DFT results

compound; case; method; remark; result
a-InGaZnO4 at a low density of 4.75 g/cm³; "O atom (bonded to 2 In, 1 Ga and 1 Zn; 3.10 Å from the defect) at an O vacancy holding one H (charge +1; as H on metal; the missing O was bonded to 2 Ga and 1 Zn; nearest metals Zn at 2.0 Å, Ga at 2.5 Å, Ga at 3.3 Å, In at 3.6 Å and In at 3.7 Å)"; LAK on r²SCAN geometries; "such values missed their lab check; a learned potential made the glass; includes a lasting rearrangement of the glass; the sign means little, as η is near 1"; nuclear quadrupole coupling constant C_Q of ¹⁷O 3.04 MHz
amorphous In-Ga-Zn oxide (In:Ga:Zn = 4:2:3); "O atom (neighbours Zn at 1.93 Å (which has 4 O), Zn at 2.06 Å (4 O), Zn at 2.07 Å (4 O), In at 2.18 Å (5 O); 2.58 Å from the defect) at an O vacancy (charge +2; the missing O was bonded to 2 In and 2 Zn; nearest metals In at 2.2 Å, Zn at 2.3 Å, Zn at 2.4 Å, In at 2.5 Å and In at 3.4 Å)"; HSE06 on r²SCAN geometries; "such values missed their lab check; a learned potential made the glass"; "nuclear quadrupole coupling constant C_Q of ¹⁷O 3.11 MHz; η (EFG) 0.40"
amorphous In-Ga-Zn oxide (In:Ga:Zn = 2:1:1); "O atom (bonded to 1 In, 1 Ga and 1 Zn; 2.66 Å from the defect) at interstitial H (charge +1; as a hydroxyl; nearest metals Ga at 2.3 Å, In at 2.4 Å, Ga at 2.5 Å, Ga at 2.8 Å and In at 3.0 Å)"; LAK on r²SCAN geometries; "such values missed their lab check; a learned potential made the glass"; nuclear quadrupole coupling constant C_Q of ¹⁷O -4.35 MHz
amorphous In-Ga-O with In:Ga = 1:1; "O atom (neighbours Ga at 1.88 Å (which has 4 O), Ga at 1.90 Å (4 O), In at 2.09 Å (5 O); 2.52 Å from the defect) at interstitial H (charge -1; as H on metal; nearest metals Ga at 1.6 Å, In at 1.9 Å, Ga at 2.7 Å, In at 2.9 Å and Ga at 3.0 Å)"; LAK on r²SCAN geometries; "such values missed their lab check; a learned potential made the glass; usually not the lowest form at this charge"; "nuclear quadrupole coupling constant C_Q of ¹⁷O 5.51 MHz; η (EFG) 0.18"
a-InGaZnO (In:Ga:Zn = 3:1:2); O atom (bonded to 4 In at 2.20 to 2.39 Å), no defects, quench #7; HSE06 on r²SCAN geometries; "such values missed their lab check; a learned potential made the glass"; nuclear quadrupole coupling constant C_Q of ¹⁷O 3.70 MHz
a-InGaZnO (In:Ga:Zn = 2:1:3); "O atom (bonded to 1 In and 2 Zn; 3.72 Å from the defect) at interstitial H (charge -1; as a hydroxyl; nearest metals Zn at 2.4 Å, Zn at 2.6 Å, In at 2.7 Å, In at 2.7 Å and Zn at 2.8 Å)"; LAK on r²SCAN geometries; "such values missed their lab check; a learned potential made the glass; it may ionize in a larger cell; metals trap two of the electrons, and in HSE06 such forms are almost never as stable as charge +1; includes a lasting rearrangement of the glass"; nuclear quadrupole coupling constant C_Q of ¹⁷O 3.82 MHz
amorphous Ga2O3; O atom (bonded to 3 Ga at 1.86 to 1.96 Å), defect-free, quenched sample 2; r²SCAN with semicore states; "such values missed their lab check; a learned potential made the glass"; nuclear quadrupole coupling constant C_Q of ¹⁷O 5.21 MHz
amorphous In-Zn oxide (In:Zn = 1:5); "O atom (bonded to 1 In and 3 Zn; 3.27 Å from the defect) at an O vacancy (charge 0; the missing O was bonded to 4 Zn; nearest metals Zn at 1.5 Å, Zn at 1.8 Å, Zn at 2.0 Å, Zn at 2.4 Å and Zn at 3.2 Å)"; r²SCAN; "such values missed their lab check; a learned potential made the glass"; "nuclear quadrupole coupling constant C_Q of ¹⁷O -1.91 MHz; η (EFG) 0.78"
a-InGaZnO (In:Ga:Zn = 2:2:1); "O atom (neighbours Zn at 1.93 Å (which has 4 O), Zn at 1.96 Å (4 O), In at 2.05 Å (6 O); 2.9 Å from the defect) at interstitial H (charge -1; as H on metal; nearest metals In at 1.8 Å, Ga at 2.7 Å, In at 2.9 Å, Ga at 3.3 Å and Ga at 3.7 Å)"; LAK on r²SCAN geometries; "such values missed their lab check; a learned potential made the glass; usually not the lowest form at this charge; includes a lasting rearrangement of the glass"; "nuclear quadrupole coupling constant C_Q of ¹⁷O 4.22 MHz; η (EFG) 0.40"
a-InGaZnO (In:Ga:Zn = 1:1:2); "O atom (bonded to 1 In, 1 Ga and 2 Zn; 3.44 Å from the defect) at an O vacancy holding two H (charge 0; as two H on metals; the missing O was bonded to 3 In and 1 Zn; nearest metals In at 2.1 Å, Zn at 2.3 Å, In at 2.5 Å, In at 2.6 Å and Zn at 3.4 Å)"; LAK on r²SCAN geometries; "such values missed their lab check; a learned potential made the glass; includes a lasting rearrangement of the glass"; nuclear quadrupole coupling constant C_Q of ¹⁷O 1.83 MHz
a-InGaZnO (In:Ga:Zn = 1:3:2); "O atom (bonded to 1 In, 1 Ga and 2 Zn; 2.91 Å from the defect) at interstitial H (charge -1; as a hydroxyl; nearest metals Ga at 2.4 Å, Zn at 2.7 Å, Ga at 2.9 Å, In at 3.1 Å and In at 3.2 Å)"; HSE06 on r²SCAN geometries; "such values missed their lab check; a learned potential made the glass; metals trap two of the electrons, and in HSE06 such forms are almost never as stable as charge +1; includes a lasting rearrangement of the glass"; nuclear quadrupole coupling constant C_Q of ¹⁷O -2.55 MHz
a-InGaZnO (In:Ga:Zn = 5:1:6); "O atom (bonded to 1 In and 2 Zn; 3.20 Å from the defect) at interstitial H (charge -1; as a hydroxyl; nearest metals Zn at 2.4 Å, Ga at 2.5 Å, Zn at 2.6 Å, In at 2.8 Å and In at 3.0 Å)"; HSE06 on r²SCAN geometries; "such values missed their lab check; a learned potential made the glass; it may ionize in a larger cell; metals trap two of the electrons, and in HSE06 such forms are almost never as stable as charge +1"; nuclear quadrupole coupling constant C_Q of ¹⁷O 4.50 MHz
amorphous Ga-Zn-O with Ga:Zn = 2:1; "O atom (bonded to 2 Ga and 1 Zn; 3.20 Å from the defect) at an O vacancy holding two H (charge +2; as one H on metal and a hydroxyl; the missing O was bonded to 3 Ga; nearest metals Ga at 1.6 Å, Ga at 2.0 Å, Ga at 2.7 Å, Ga at 3.4 Å and Ga at 3.4 Å)"; r²SCAN; "such values missed their lab check; a learned potential made the glass; includes a lasting rearrangement of the glass"; "nuclear quadrupole coupling constant C_Q of ¹⁷O 5.68 MHz; η (EFG) 0.51"
a-InGaZnO (In:Ga:Zn = 1:2:1); "O atom (bonded to 2 In and 1 Ga; 2.94 Å from the defect) at interstitial H (charge +1; as a hydroxyl; nearest metals In at 2.5 Å, Ga at 2.5 Å, In at 2.6 Å, Ga at 3.0 Å and Ga at 3.0 Å)"; HSE06 on r²SCAN geometries; "such values missed their lab check; a learned potential made the glass; includes a lasting rearrangement of the glass"; nuclear quadrupole coupling constant C_Q of ¹⁷O 4.79 MHz
amorphous In2O3; "O atom (bonded to 3 In; 3.81 Å from the defect) at an O vacancy holding one H (charge +1; as H on metal; the missing O was bonded to 4 In; nearest metals In at 2.0 Å, In at 2.5 Å, In at 2.6 Å, In at 3.0 Å and In at 3.7 Å)"; LAK on r²SCAN geometries; "such values missed their lab check; a learned potential made the glass"; nuclear quadrupole coupling constant C_Q of ¹⁷O 4.70 MHz
amorphous In-Ga-Zn oxide (In:Ga:Zn = 4:1:1); "O atom (bonded to 3 In and 1 Zn; 3.03 Å from the defect) at an O vacancy (charge +2; the missing O was bonded to 2 In and 2 Zn; nearest metals In at 2.0 Å, Zn at 2.4 Å, In at 2.7 Å, Zn at 2.8 Å and In at 3.4 Å)"; HSE06 on r²SCAN geometries; "such values missed their lab check; a learned potential made the glass; includes a lasting rearrangement of the glass"; nuclear quadrupole coupling constant C_Q of ¹⁷O 1.91 MHz
amorphous In-Ga-Zn oxide (In:Ga:Zn = 5:1:3); "O atom (bonded to 3 In and 1 Zn; 3.33 Å from the defect) at an O vacancy holding one H (charge +1; as H on metal; the missing O was bonded to 2 In and 2 Zn; nearest metals Zn at 1.7 Å, In at 2.5 Å, In at 2.7 Å, Zn at 2.8 Å and Ga at 3.1 Å)"; LAK on r²SCAN geometries; "such values missed their lab check; a learned potential made the glass; includes a lasting rearrangement of the glass"; nuclear quadrupole coupling constant C_Q of ¹⁷O 1.79 MHz
amorphous In-Ga-O with In:Ga = 1:5; O atom (bonded to 2 In and 1 Ga at 1.91 to 2.19 Å), no defects, quench #1; HSE06 on r²SCAN geometries; "such values missed their lab check; a learned potential made the glass; the sign means little, as η is near 1"; nuclear quadrupole coupling constant C_Q of ¹⁷O -3.97 MHz
amorphous In-Ga-Zn oxide (In:Ga:Zn = 1:1:4); "O atom (bonded to 2 In and 1 Zn; 3.78 Å from the defect) at interstitial H (charge +1; as a hydroxyl; nearest metals Zn at 2.3 Å, Zn at 2.4 Å, Zn at 2.5 Å, Zn at 2.6 Å and In at 2.7 Å)"; HSE06 on r²SCAN geometries; "such values missed their lab check; a learned potential made the glass"; nuclear quadrupole coupling constant C_Q of ¹⁷O 5.60 MHz
a-InGaZnO (In:Ga:Zn = 3:1:1); O atom (bonded to 3 In and 1 Zn at 2.00 to 2.45 Å), no defects, quench #1; HSE06 on r²SCAN geometries; "such values missed their lab check; a learned potential made the glass"; nuclear quadrupole coupling constant C_Q of ¹⁷O 2.52 MHz
amorphous Ga-Zn oxide (Ga:Zn = 1:1); "O atom (bonded to 1 Ga and 2 Zn; 3.74 Å from the defect) at interstitial H (charge -1; as a hydroxyl; nearest metals Ga at 2.4 Å, Zn at 2.4 Å, Ga at 2.7 Å, Ga at 2.8 Å and Ga at 2.8 Å)"; LAK on r²SCAN geometries; "such values missed their lab check; a learned potential made the glass; metals trap two of the electrons, and in HSE06 such forms are almost never as stable as charge +1; includes a lasting rearrangement of the glass"; nuclear quadrupole coupling constant C_Q of ¹⁷O 4.57 MHz
amorphous In-Zn-O with In:Zn = 1:1; "O atom (bonded to 4 In; 3.85 Å from the defect) at interstitial H (charge -1; as H on metal; nearest metals In at 1.7 Å, In at 1.9 Å, In at 2.7 Å, In at 2.8 Å and In at 3.4 Å)"; HSE06 on r²SCAN geometries; "such values missed their lab check; a learned potential made the glass; usually not the lowest form at this charge"; nuclear quadrupole coupling constant C_Q of ¹⁷O -1.62 MHz
amorphous In-Ga-O with In:Ga = 1:2; "O atom (bonded to 2 In and 2 Ga; 2.59 Å from the defect) at interstitial H (charge -1; as a hydroxyl; nearest metals Ga at 2.3 Å, Ga at 2.6 Å, Ga at 2.7 Å, In at 2.8 Å and Ga at 3.1 Å)"; HSE06 on r²SCAN geometries; "such values missed their lab check; a learned potential made the glass; metals trap two of the electrons, and in HSE06 such forms are almost never as stable as charge +1; includes a lasting rearrangement of the glass"; nuclear quadrupole coupling constant C_Q of ¹⁷O -3.81 MHz
amorphous Ga-Zn-O with Ga:Zn = 5:1; "O atom (bonded to 3 Ga; 3.15 Å from the defect) at an O vacancy (charge 0; the missing O was bonded to 3 Ga; nearest metals Ga at 1.4 Å, Ga at 1.5 Å, Ga at 2.1 Å, Ga at 3.2 Å and Ga at 3.3 Å)"; r²SCAN; "such values missed their lab check; a learned potential made the glass"; "nuclear quadrupole coupling constant C_Q of ¹⁷O 4.68 MHz; η (EFG) 0.79"